gaseous PdCp, name: (cyclopentadienyl)palladium | ωB97M-V without VV10//ωB97X-D3(BJ) (remark: a structure keeps a stray imaginary mode) | dipole moment 1.65 D
isolated neutral K–Rb diatomic system, lowest electronic state found, positive when Rb carries the partial positive charge | scalar-relativistic r²SCAN | electric dipole moment μ(r = 3.25 Å) 0.63 D | electric dipole moment μ(r = 3.5 Å) 0.65 D
gaseous WCl5I | ωB97X-D3(BJ) | dipole moment 0.83 D
gaseous GeMe3(NHEt) | PBE0-D3(BJ) | dipole moment 0.77 D | HOMO level -6.25 eV | computed energy difference between the LUMO and the HOMO 5.97 eV | E_ZPE 504.9 kJ mol⁻¹ | absolute entropy at 298 K (standard state) 456 J/(mol K) | calculated harmonic wavenumber of the strongest IR absorption band 836 cm^-1
an isolated pair of neutral C and Kr atoms, lowest electronic state found, positive if the Kr end is positive | scalar-relativistic r²SCAN | electric dipole moment μ(r = 1.5 Å) 4.20 D | electric dipole moment μ(r = 1.6 Å) 4.04 D | electric dipole moment μ(r = 1.8 Å) 3.51 D | electric dipole moment μ(r = 2 Å) 2.88 D | electric dipole moment μ(r = 2.2 Å) 2.29 D | electric dipole moment μ(r = 2.4 Å) 1.76 D
gaseous Mg(acac)2(thf), acac: acetylacetonato, thf: tetrahydrofuran | PBE0-D3(BJ) | dipole moment 2.97 D | HOMO level -6.15 eV | computed energy difference between the LUMO and the HOMO 5.32 eV | E_ZPE 907.2 kJ mol⁻¹ | absolute entropy at 298 K (standard state) 682 J/(mol K) | calculated harmonic wavenumber of the strongest IR absorption band 1665 cm^-1
gaseous MoO2F2 | ωB97X-D3(BJ) | dipole moment 0.82 D
isolated neutral Co–Au diatomic system, lowest electronic state found, positive when Au carries the partial positive charge | scalar-relativistic r²SCAN | electric dipole moment μ(r = 0.8 Å) 0.87 D | electric dipole moment μ(r = 0.9 Å) 1.17 D | electric dipole moment μ(r = 1 Å) 2.74 D | electric dipole moment μ(r = 1.1 Å) 2.15 D | electric dipole moment μ(r = 1.2 Å) 0.02 D | electric dipole moment μ(r = 1.3 Å) 1.44 D
gaseous TaClBr3, name: tribromochlorotantalum | ωB97M-V without VV10//ωB97X-D3(BJ) | dipole moment 0.12 D
an isolated pair of neutral Se and Ba atoms, lowest electronic state found, positive if the Ba end is positive | scalar-relativistic r²SCAN | electric dipole moment μ(r = 0.7 Å) 0.14 D | electric dipole moment μ(r = 0.8 Å) 1.01 D | electric dipole moment μ(r = 0.9 Å) 1.87 D | electric dipole moment μ(r = 1 Å) 2.39 D | electric dipole moment μ(r = 1.1 Å) 2.42 D | electric dipole moment μ(r = 1.2 Å) 2.28 D
gaseous BCl2SiHCl2 | ωB97X-D3(BJ) | dipole moment 1.08 D
gaseous IrH2(Me-amd)(CO)2, Me-amd: N,N'-dimethylacetamidinate | ωB97X-D3(BJ) | dipole moment 3.62 D
an isolated pair of neutral Zr and La atoms, lowest electronic state found, positive if the La end is positive | scalar-relativistic r²SCAN | electric dipole moment μ(r = 0.35 Å) 0.03 D | electric dipole moment μ(r = 0.4 Å) -3.78 D | electric dipole moment μ(r = 0.45 Å) -3.00 D | electric dipole moment μ(r = 0.5 Å) -2.23 D | electric dipole moment μ(r = 0.6 Å) -1.18 D | electric dipole moment μ(r = 0.7 Å) -1.72 D
isolated neutral Be–Ta diatomic system, lowest electronic state found, positive when Ta carries the partial positive charge | scalar-relativistic r²SCAN | electric dipole moment μ(r = 0.15 Å) -0.08 D | electric dipole moment μ(r = 0.2 Å) -0.04 D | electric dipole moment μ(r = 0.25 Å) 0.03 D | electric dipole moment μ(r = 0.3 Å) 0.09 D | electric dipole moment μ(r = 0.35 Å) 0.77 D | electric dipole moment μ(r = 0.4 Å) 0.93 D
gaseous In(NHMe), name: (methylamido)indium | ωB97M-V without VV10//ωB97X-D3(BJ) | dipole moment 0.28 D
isolated neutral B–Ne diatomic system, lowest electronic state found, positive when Ne carries the partial positive charge | scalar-relativistic r²SCAN | electric dipole moment μ(r = 1.2 Å) 4.11 D | electric dipole moment μ(r = 1.3 Å) 3.78 D | electric dipole moment μ(r = 1.4 Å) 3.38 D | electric dipole moment μ(r = 1.5 Å) 2.95 D | electric dipole moment μ(r = 1.6 Å) 2.52 D | electric dipole moment μ(r = 1.8 Å) 1.72 D
gaseous W(CO)5 | ωB97X-D3(BJ) | dipole moment 3.02 D
isolated neutral Nb–I diatomic system, lowest electronic state found, positive when I carries the partial positive charge | scalar-relativistic r²SCAN | electric dipole moment μ(r = 2.4 Å) -2.67 D
gaseous Ti(OH)3, name: trihydroxotitanium | ωB97M-V without VV10//ωB97X-D3(BJ) | dipole moment 0.01 D
isolated neutral Ca–Pb diatomic system, lowest electronic state found, positive when Pb carries the partial positive charge | scalar-relativistic r²SCAN | electric dipole moment μ(r = 0.3 Å) 2.99 D | electric dipole moment μ(r = 0.35 Å) 3.22 D | electric dipole moment μ(r = 0.4 Å) 0.02 D | electric dipole moment μ(r = 0.45 Å) -1.93 D | electric dipole moment μ(r = 0.5 Å) -2.40 D | electric dipole moment μ(r = 0.6 Å) -4.42 D
gaseous RuCl2(CO), name: carbonyldichlororuthenium | ωB97M-V without VV10//ωB97X-D3(BJ) | dipole moment 0.07 D
gaseous RhHCpI(CO) | ωB97X-D3(BJ) | dipole moment 5.43 D
gaseous RhCp(CO), name: carbonyl(cyclopentadienyl)rhodium | ωB97M-V without VV10//ωB97X-D3(BJ) (remark: a ground state's spin is unsure) | dipole moment 2.04 D
gaseous Al(CH3CH(CH3)O)(CH3)(NH2) | ωB97X-D3(BJ) | dipole moment 1.42 D